First-principles data

| Compound | System | Functional | Remark | Result |
|---|---|---|---|---|
| CH3N(C)CHCHO(ads) → CH3N(C)CHCO(ads) + H(ads) on the Co(0001) surface | - | harmonic transition-state theory on rev-vdW-DF2 | this method missed its lab check on barriers | log10(kf/s⁻¹) at 200 °C 8.0; log10(kf/s⁻¹) at 300 °C 8.8; log10(kf/s⁻¹) at 400 °C 9.4; log10 of the site-normalized backward rate constant in s⁻¹ at unit coverages, 300 °C 6.2 |
| surface reaction Rh(cyclo[CCHCHCHCH])(CO)2_ads → Rh(CO)2_ads + cyclo[CCHCHCHCH]_ads on Rh(211) | - | harmonic transition-state theory on RPBE//rev-vdW-DF2 | an adsorbate's ring lies on the surface, and has nearly left its metal; the saddle has no imaginary mode on a rigid slab; the barrier may be too low, as DFT didn't follow the whole path | log10(kf/s⁻¹) at 200 °C 4.3; log10(kf/s⁻¹) at 300 °C 5.8; log10(kf/s⁻¹) at 400 °C 6.8 |
| the reaction N2H4* → NH2NH* + H* on Ru(0001) precovered with 2.0 CH2CHCHCH2 per nm² | 1.02 nm² cell | harmonic transition-state theory on r²SCAN+rVV10//rev-vdW-DF2 | the same calculation in rev-vdW-DF2 missed its lab check on clean surfaces' barriers | log10(kf/s⁻¹) at 200 °C 7.3; log10(kf/s⁻¹) at 300 °C 8.4; log10(kf/s⁻¹) at 400 °C 9.2; log10 of the site-normalized backward rate constant in s⁻¹ at unit coverages, 300 °C 0.0 |
| decomposition of surface-bound Al(C2H5)2Cl to surface-bound Al(C2H5)Cl and C2H5 on aluminum-terminated Ni2Al3(10-11) | - | harmonic transition-state theory on RPBE//rev-vdW-DF2 | - | log10(kf/s⁻¹) at 200 °C 9.2; log10(kf/s⁻¹) at 300 °C 9.6; log10(kf/s⁻¹) at 400 °C 10.0; log10 of the site-normalized backward rate constant in s⁻¹ at unit coverages, 300 °C 6.2; log10 of the reactive sticking probability at 300 °C -0.4 |
| CH3CCH(a) → CH3CC(a) + H(a) on RuAl(110)-Al/Ru | - | harmonic transition-state theory on r²SCAN+rVV10//rev-vdW-DF2 | the same calculation in rev-vdW-DF2 missed its lab check on barriers; the slab's lower magnetic state isn't used | log10(kf/s⁻¹) at 200 °C 3.8; log10(kf/s⁻¹) at 300 °C 5.7; log10(kf/s⁻¹) at 400 °C 7.1; log10 of the site-normalized backward rate constant in s⁻¹ at unit coverages, 300 °C 6.1; log10 of the reactive sticking probability at 300 °C 0.0 |
| surface reaction HfF4* + SiI3* → HfF3* + SiFI3* on the Si-terminated HfSi(210) surface (axes b < c < a) | - | harmonic transition-state theory on rev-vdW-DF2 | this method missed its lab check on barriers; an adsorbate has partly split; close to its periodic image, so may depend on the cell's size; a much lower path may exist; only an estimate, as no saddle converged; further bonds break past the saddle | log10 of the forward rate constant in site⁻¹ s⁻¹ at 200 °C and unit coverages -13.2; log10 of the forward rate constant in site⁻¹ s⁻¹ at 300 °C and unit coverages -8.6; log10 of the forward rate constant in site⁻¹ s⁻¹ at 400 °C and unit coverages -5.4; log10 of the site-normalized backward rate constant in s⁻¹ at unit coverages, 300 °C -0.8 |
| Pt(CH2CHCH2)* + O* → Pt(CH2CHCH)* + OH* on Pt(111) | - | harmonic transition-state theory on optB88-vdW//rev-vdW-DF2 | the same calculation in rev-vdW-DF2 missed its lab check on barriers | log10 of the forward rate constant in site⁻¹ s⁻¹ at 200 °C and unit coverages -1.0; log10 of the forward rate constant in site⁻¹ s⁻¹ at 300 °C and unit coverages 1.5; log10 of the forward rate constant in site⁻¹ s⁻¹ at 400 °C and unit coverages 3.2; log10 of the site-normalized backward rate constant in s⁻¹ at unit coverages, 300 °C 4.1 |
| BF* + * → B* + F* on Ir(100), with * a surface site | - | harmonic transition-state theory on RPBE//rev-vdW-DF2 | - | log10(kf/s⁻¹) at 200 °C -8.2; log10(kf/s⁻¹) at 300 °C -4.6; log10(kf/s⁻¹) at 400 °C -2.0; log10 of the site-normalized backward rate constant in s⁻¹ at unit coverages, 300 °C 7.3 |
| reaction MoO2(acac)2* → MoO2(acac)* + acac* on Mo(110) precovered with 1.7 acac per nm² | 1.75 nm² cell, acac: acetylacetonate | harmonic transition-state theory on rev-vdW-DF2 | this method missed its lab check on clean surfaces' barriers; the layer rearranges into a higher form than its reference, and a lower one may exist; the search may have missed a lower arrangement of the layer; may be too fast, as any rise to the separated fragments isn't counted | log10(kf/s⁻¹) at 200 °C 1.9; log10(kf/s⁻¹) at 300 °C 3.8; log10(kf/s⁻¹) at 400 °C 5.2; log10 of the probability of reaction per impinging gas molecule at 300 °C, provided the layer does not block it 0.0 |
| transfer of one hydrogen atom from Rh(CH2CHCH2)(CO)2* to the surface, leaving Rh(CH2CHCH)(CO)2*, on Al/Rh-terminated RhAl(110) with Rh preadsorbed at an areal density of 15.8 nm⁻² | lateral cell area: 1.01 nm² | harmonic transition-state theory on r²SCAN+rVV10//rev-vdW-DF2 | the same calculation in rev-vdW-DF2 missed its lab check on clean surfaces' barriers; it may split as it lands; may be too fast, as any rise to the separated fragments isn't counted | log10(kf/s⁻¹) at 200 °C 12.5; log10(kf/s⁻¹) at 300 °C 12.6; log10(kf/s⁻¹) at 400 °C 12.6 |
| the reaction MoBr4* → MoBr3* + Br* on Si-terminated tetragonal MoSi2(112) precovered with 6.5 CH3 per nm² | 1.24 nm² cell | harmonic transition-state theory on RPBE//rev-vdW-DF2 | the surface itself rearranges; the layer rearranges into a higher form than its reference, and a lower one may exist; an adsorbed state may be short-lived; the layer has a lower arrangement that the search missed; may include a further rebuilding of the surface; may be too fast, as any rise to the separated fragments isn't counted; the reactant is unbound in this method, so this means little | log10(kf/s⁻¹) at 200 °C -23.4; log10(kf/s⁻¹) at 300 °C -17.6; log10(kf/s⁻¹) at 400 °C -13.5 |
| reaction Ti(N(CH3)2)2Cl2* → Ti(N(CH3)2)2Cl* + Cl* on Si-terminated C54-TiSi2(111) precovered with 5.1 I per nm² | lateral cell area: 1.36 nm² | harmonic transition-state theory on rev-vdW-DF2 | this method missed its lab check on clean surfaces' barriers; the barrier may be too high, as the path starts above the reactants' lowest state; the layer rearranges into a higher form than its reference, and a lower one may exist; may be too fast, as any rise to the separated fragments isn't counted | log10(kf/s⁻¹) at 200 °C 7.8; log10(kf/s⁻¹) at 300 °C 8.5; log10(kf/s⁻¹) at 400 °C 9.0 |
| Si3H8* → SiH3SiH2* + SiH3* on Si-terminated NiSi2(111) with 7.8 CO nm⁻² preadsorbed | lateral cell area: 1.15 nm² | harmonic transition-state theory on r²SCAN+rVV10//rev-vdW-DF2 | the same calculation in rev-vdW-DF2 missed its lab check on clean surfaces' barriers; the surface itself rearranges; the layer rearranges into a lower form than its reference; an adsorbed state may be short-lived; the layer has a lower arrangement that the search missed; counts from the reactant's rearranged layer; the top may be too high, as its layer is in a higher form than the reactant's; the layer is metastable; only an estimate, as no saddle converged | log10(kf/s⁻¹) at 200 °C -5.4; log10(kf/s⁻¹) at 300 °C -2.5; log10(kf/s⁻¹) at 400 °C -0.4 |
| elementary step HfH(NH2)* → HfH* + NH2* on HfN(100) with mixed Hf/N termination | - | harmonic transition-state theory on optB88-vdW//rev-vdW-DF2 | the same calculation in rev-vdW-DF2 missed its lab check on barriers | log10(kf/s⁻¹) at 200 °C -1.3; log10(kf/s⁻¹) at 300 °C 1.1; log10(kf/s⁻¹) at 400 °C 2.8; log10 of the site-normalized backward rate constant in s⁻¹ at unit coverages, 300 °C 12.6 |
| dissociation of adsorbed SiIN(C(CH3)(NCH(CH3)2))(CH(CH3)2) into adsorbed iPr-amd and adsorbed SiI on the Ni/Si-terminated NiSi(010) surface (axes b < a < c) | iPr-amd: N,N'-diisopropylacetamidinate | harmonic transition-state theory on rev-vdW-DF2 | this method missed its lab check on barriers; the surface itself rearranges; only an estimate, as no saddle converged | log10(kf/s⁻¹) at 200 °C 11.9; log10(kf/s⁻¹) at 300 °C 12.1; log10(kf/s⁻¹) at 400 °C 12.3; log10 of the site-normalized backward rate constant in s⁻¹ at unit coverages, 300 °C 5.7 |
| cleavage of SiHCl3* into SiCl3* + H* on a CoSi2(111) slab terminated by Si and pre-covered by 3.4 acac per nm² | 1.49 nm² cell, acac: acetylacetonate | harmonic transition-state theory on rev-vdW-DF2 | this method missed its lab check on clean surfaces' barriers; the layer rearranges into a lower form than its reference; the layer has a lower arrangement that the search missed; counts from the reactant's rearranged layer; the barrier may be too low, as DFT didn't follow the whole path; a lower path may have been missed; may be too fast, as any rise to the separated fragments isn't counted | log10(kf/s⁻¹) at 200 °C -9.3; log10(kf/s⁻¹) at 300 °C -5.5; log10(kf/s⁻¹) at 400 °C -2.8 |